Simulation summary

CsGaI4 [I41/a] by r2SCAN+rVV10 → ΔHf -0.99 eV per atom